* orthorhombic Co₆WTa₅ (No. 71), lattice fixed to that of Ta₅WMo₆: PBEsol bulk modulus B0 96 GPa
* tetragonal CrHf₄CN₄ (No. 107): MS0 formation energy -1.42 eV/atom
* SrAuO2 (P4/mmm): mBEEF cell volume per atom 15.4 Å³/atom
* tetragonal Pb₃SnS₂SeTe (No. 107): PET-MAD-S 1.6 (machine-learned potential) lowest zone-centre optic mode frequency (negative when imaginary) -134.1 1/cm